Calculated properties

| crystal | space group | system | theory | remark | result |
|---|---|---|---|---|---|
| hexagonal tungsten carbide (WC) | P-6m2, No. 187 | Ga on the C site | DFT (r2SCAN) | not checked against measurements | heat of solution of gallium (references: bulk Ga, diamond-phase carbon) 6.01 eV |
| HfC | Fm-3m | Y on Hf's site, rich limits set by the pure elements or spontaneous vacancies, ignoring other compounds | optB86b-vdW on r2SCAN geometries | not checked against measurements | dissolution energy of Y from bulk Y (Hf-rich) 1.32 eV; dissolution energy of Y from bulk Y (C-rich) -0.10 eV |
| RuSi | Pm-3m | interstitial Be | PBEsol on r2SCAN geometries | not checked against measurements | E_sol(Be) vs. bulk Be 3.86 eV |
| trigonal diniobium nitride (Nb2N) | P-31m, No. 162 | Ti interstitial | DFT (r2SCAN) | not checked against measurements | E_sol(Ti) vs. bulk Ti 5.89 eV |
| VSi2 | P6222 | interstitial C, most stable site, C next to 4 Si and 4 V, C taken from diamond | DFT (r2SCAN) | not checked against measurements | solution energy without ZPE correction 2.74 eV |
| W interstitial in a-Al3O3N | - | in charge state +1, EF = (E_VBM + E_CBM)/2, averaged over the most favourable site per cell | DD-PBE0 on r2SCAN geometries | not checked against measurements; a learned potential made the glass | solution energy relative to a free W atom -3.05 eV |
| Zn interstitial in a-GeO2 | - | q = 0, ensemble mean over amorphous models, lowest-energy site in each | DD-PBE0 on r2SCAN geometries | not checked against measurements; a learned potential made the glass | solution energy relative to a free Zn atom -1.50 eV |
| RhSi | Pnma | Ga on Rh's site, rich limits set by the pure elements or spontaneous vacancies, ignoring other compounds | optB86b-vdW on r2SCAN geometries | not checked against measurements | dissolution energy of Ga from bulk Ga (Rh-rich) 2.24 eV; dissolution energy of Ga from bulk Ga (Si-rich) 0.67 eV |
| tetragonal Ru2Al3 | I4/mmm, No. 139 | S interstitial, lowest-energy site, S coordinated by 2 Al and 4 Ru, relative to gas-phase S2 | DFT (r2SCAN) | not checked against measurements | solution energy without ZPE correction 1.66 eV; ZPE-corrected solution energy 1.71 eV |
| Ti5Si3 | P63/mcm | H trapped at a vacancy of Ti, the lowest of the inequivalent Ti sites, H next to 5 Ti, including the vacancy's formation, H taken from H2 gas, removed Ti referred to the pure element | RPBE on rescaled r2SCAN geometries | not checked against measurements; a site further from the vacancy may bind it more | solution energy without ZPE correction 2.69 eV; solution energy including r2SCAN zero-point energy 2.70 eV |
| hexagonal tantalum diboride (TaB2) | P6/mmm, No. 191 | Cl interstitial, lowest-energy site, Cl coordinated by 1 B, relative to gas-phase Cl2 | r2SCAN+rVV10 on rescaled r2SCAN geometries | not checked against measurements; the real crystal is probably full of vacancies, unlike this ideal one; the small cell strains the interstitial, raising its energy | solution energy without ZPE correction 11.04 eV; solution energy including r2SCAN zero-point energy 11.11 eV |
| an extra Bi atom in amorphous Ru50Ti50 | - | relaxed from the largest voids, mean over sites | DFT (r2SCAN) | not checked against measurements; a learned potential made the glass | incorporation energy with respect to bulk Bi 1.41 eV |
| tetragonal Ta4N3 | I4/mmm, No. 139 | Fe on the Ta site, vacancy-ordered rock-salt structure, lowest-energy inequivalent site | optB86b-vdW on r2SCAN geometries | not checked against measurements | dissolution energy of Fe with elemental bulk Fe and Ta as reference states 1.68 eV |
| an extra Ir atom in amorphous SiO2 of ordinary density, built by bond switching | - | charge +1, Fermi level at mid-gap, mean over cells' lowest sites | PBEsol on r2SCAN geometries | not checked against measurements; the glass is a bond-switching model | incorporation energy with respect to bulk Ir 5.82 eV; solution energy relative to a free Ir atom -2.56 eV |
| orthorhombic titanium disilicide (TiSi2) | Cmcm, No. 63 | Br interstitial, energetically most favorable site, Br dislodges Si and takes its place, 6 Ti and 7 Si around Br, host Si moved off regular sites, for HBr decomposing to dissolved Br and free H2 | r2SCAN+rVV10 on rescaled r2SCAN geometries | not checked against measurements; the lowest interstitial has a host atom off its site, which may take a high barrier to reach | solution energy without ZPE correction 7.77 eV; solution energy including r2SCAN zero-point energy 7.77 eV |
| interstitial Cr impurity in hydrogenated silicon carbonitride dielectric (amorphous SiCN:H, [H] = 39 at.%) | - | q = 0, ensemble mean over amorphous models, lowest-energy site in each | DFT (r2SCAN) | not checked against measurements; the glass is a bond-switching model | incorporation energy with respect to bulk Cr 1.64 eV; solution energy relative to a free Cr atom -1.85 eV |
| interstitial Y in amorphous SiOCN containing 11% H | - | q = 0, ensemble mean over amorphous models, lowest-energy site in each | DFT (r2SCAN) | not checked against measurements; the glass is a bond-switching model; charge or spin leaves the guest in some cells | incorporation energy with respect to bulk Y -0.36 eV; solution energy relative to a free Y atom -4.47 eV |
| hexagonal tantalum nitride (TaN) | P-62m, No. 189 | B interstitial, lowest-energy site, B referenced to B2H6 with H2 as by-product | r2SCAN+rVV10 on rescaled r2SCAN geometries | not checked against measurements | solution energy without ZPE correction 3.45 eV; solution energy including r2SCAN zero-point energy 3.14 eV |
| a-SiOₓ with x = 1.5 and one extra Ir atom | - | in charge state +3, EF = (E_VBM + E_CBM)/2, averaged over the most favourable site per cell | r2SCAN+rVV10 on r2SCAN geometries | not checked against measurements; the glass is a bond-switching model | incorporation energy with respect to bulk Ir 6.80 eV; solution energy relative to a free Ir atom -0.77 eV |
| cubic tungsten (W) | Pm-3n, No. 223 | K on a lattice site, most stable of the symmetry-inequivalent sites | PBEsol on r2SCAN geometries | not checked against measurements | E_sol(K) vs. bulk K 7.75 eV |
| hexagonal niobium disilicide (NbSi2) | P6_222, No. 180 | Ca on the Nb site, chemical potentials bounded by the elemental phases or spontaneous vacancy formation, competing compounds not considered | optB86b-vdW on r2SCAN geometries | not checked against measurements | dissolution energy of Ca from bulk Ca (Nb-rich) 2.72 eV; dissolution energy of Ca from bulk Ca (Si-rich) 1.12 eV |
| Y interstitial in a-Ta75Si25 | - | largest-void insertion with ionic relaxation, mean of the per-site values | DFT (r2SCAN) | not checked against measurements; a learned potential made the glass | incorporation energy with respect to bulk Y 3.08 eV |
| Ti2AlN | P63/mmc | V on Ti's site | PBEsol on r2SCAN geometries | not checked against measurements | dissolution energy of V with elemental bulk V and Ti as reference states 0.81 eV |
| cubic OsAl | Pm-3m, No. 221 | Fe on the Al site | RPBE on r2SCAN geometries | not checked against measurements | dissolution energy of Fe with elemental bulk Fe and Al as reference states 0.88 eV |